Simulation summary

Compound; Symmetry; Case; Functional; Remark; Result
ZrOs2; P63/mmc; r2SCAN structure; r²SCAN+SOC; -; "ballistic conductance per area (across the (0001) plane) 0.458 ×10¹⁵ S/m²; ballistic conductance per area (across the (10-10) plane) 0.299 ×10¹⁵ S/m²; ballistic conductance per area (across the (11-20) plane) 0.302 ×10¹⁵ S/m²; ballistic conductance per area (across the (10-11) plane) 0.367 ×10¹⁵ S/m²"
cubic CoSi2; No. 225; solute Na atoms, chemical potentials bounded by the elemental phases or spontaneous vacancy formation, competing compounds not considered; optB86b-vdW on r²SCAN geometries; "the same calculation in r2SCAN missed its lab check; this route is in doubt"; "equilibrium activation energy of diffusion by Si vacancies, from its most stable site (Co-rich) 2.28 eV; equilibrium activation energy of diffusion by Si vacancies, from its most stable site (Si-rich) 3.29 eV"
Al(CH3)I adsorbed on the Al/Sc-terminated Al3Sc(111) surface; -; -; optB88-vdW//rev-vdW-DF2; the same calculation in rev-vdW-DF2 missed its lab check; formation energy (against Al(s), CH4(g), HI(g) and H2(g)) -1.91 eV
hexagonal SrAlGe; No. 187; geometry optimized at the r²SCAN level; LAK; the lattice has imaginary phonons at 295 K in one or more functionals; "product ρλ of resistivity and mean free path (constant mean free path, along a) 17.7 ×10⁻¹⁶ Ω m²; product ρλ of resistivity and mean free path (constant mean free path, along c) 27.1 ×10⁻¹⁶ Ω m²; product ρλ of resistivity and mean free path (constant mean free path, from the conductivity's mean over directions) 20.0 ×10⁻¹⁶ Ω m²"
antipolar Pbca-ZrO2 with 3.12% of the host cations replaced by strontium and 1.56% of the oxygen sites left vacant to compensate; -; epitaxial constraint: polar phase (001), biaxial strain -1%, orientation of lowest energy for this phase, 1 SQS, Zr31SrO63; r²SCAN+rVV10; not checked against measurements; energy relative to the polar Pca21 film -18.3 meV per formula unit
amorphous HfO2 with 6.7 OH per 100 Å² of surface; -; "(cyclopentadienyl)tris(dimethylamido)hafnium adsorbed on a full inhibitor layer of ethanol (bound by EtOH + OH* → C2H5O* + H2O; 5.9 per nm²), 1.19 nm² supercell, gas pressure 10 Pa"; transition-state theory on ωB97M-V//r²SCAN+rVV10; "not checked against measurements; one patch of a glass that a learned potential made; with estimated vibrations"; log10 of the equilibrium fractional coverage by the intact molecule, ignoring reactions (250 °C) -7.5
Ga-I; -; r2SCAN-optimized geometry with lattice parameters a < c < b; HSE06 + Boltzmann transport with a constant mean free path; "the same calculation in r2SCAN missed its lab check; so anisotropic that a polycrystal's value can lie far from the mean"; "apparent carrier density from the size of the mean Hall coefficient at 295 K 3.64 ×10²² cm⁻³; Hall mobility at 295 K per nm of mean free path 0.880 cm²/(V s)"
h-BN; -; Cr_B; DD-RSH-CAM; this method missed its lab check; highest stable charge 1 e
diamond cubic Si; No. 227; nearest-neighbor Au_Si–H_i pair, charge state -2, C_3v symmetry; RPBE at r²SCAN's lattice; -; bond length H-Au (at the defect, 64-site cell, one k-point) 1.643 Å
orthorhombic Mo2OsB2; No. 58; r²SCAN geometry, c < a < b setting; r²SCAN+SOC; -; mean Fermi velocity 3.20 ×10⁵ m/s
gaseous Co(nacnac)2; -; nacnac: N,N'-dimethyl-2,4-pentanediiminato; ωB97M-V//PBE0-D3(BJ); -; energy of the broken-symmetry doublet relative to the quartet 59.9 kJ/mol
rock-salt ZnO doped with 50 at.% Mg (cation basis); -; zero external stress, random alloy modelled by one Zn24Mg24O48 SQS; HSE06 on r²SCAN+rVV10 geometries; the same calculation in r2SCAN+rVV10 missed its lab check; energy relative to the wurtzite phase 40.6 meV per formula unit